- Zr(HPO4)2 (I41cd): r²SCAN static dielectric constant 7.3
- orthorhombic Ti2O3F2 (Cmmm): r²SCAN static dielectric constant 46.9